1. Cs2Na2B10O17 (C2/c), (100) surface: r²SCAN ionization energy 5.7 eV